As measured, LaO3Y (Pnma) has a static permittivity of 29 (film, La2O3 and Y2O3 combined 1:1). When orthorhombic LaO3Y in Pnma (+2.4% (001) biaxial strain, out-of-plane dimension fixed) is calculated with r²SCAN, the ε(0) is 42.9. We ran PBEsol on BaTiN2 (barium titanium nitride) in I-42d and found that its ε(0) is 22.4. We ran PBEsol on Al4CdSSb4 in R3m (remark: doubtful) and found that its ε(0) is 13.0. We ran r²SCAN on PtN2 (platinum nitride) in Pa-3 (uniaxial strain ε = -1.5% along [001]) and found that its ε(0) is 18.6. We ran r²SCAN on RaSrBr4 (radium strontium bromide) in R-3m and found that its ε(0) is 8.1. We ran PBEsol on LaAlS2 (lanthanum aluminum sulfide) in P2_1/m (remark: doubtful) and found that its ε(0) is 31.9. We ran r²SCAN on BaBO3 in P1 and found that its ε(0) is 8.2. When BaLuO6I in P312 is calculated with PBEsol, the ε(0) is 11.1.